DFT results

Compound & Symmetry & System & Functional & Mean radial shift ⟨Δr⟩ of the defect's first neighbours (negative if inward) [Å] & Maximum change in position of a host atom [Å] \\
\hline
Ti2CN & R-3m & neutral C vacancy, 28-atom cell & r2SCAN & 0.110 & 0.114 \\